Compound  Symmetry  Case  Functional  Absolute Seebeck coefficient S(T = 300 K) at doping level N = 1e+18 cm⁻³ [μV/K]  Absolute Seebeck coefficient S(T = 300 K) at doping level N = 1e+19 cm⁻³ [μV/K]  Absolute Seebeck coefficient S(T = 300 K) at doping level N = 1e+20 cm⁻³ [μV/K]  Absolute Seebeck coefficient S(T = 300 K) at doping level N = 1e+21 cm⁻³ [μV/K]
BaZrGe2O7  C2  p-type carriers  HSE06 + SOC  664  466  275  121
double perovskite Ca2InNbO6  -  p-type carriers  HSE06 + SOC  789  590  392  195
ThRhSb  F-43m  holes  HSE06 + SOC  450  260  121  69
Sr3GeS4  Pmn21  electron transport  HSE06 + SOC  -497  -299  -109  -40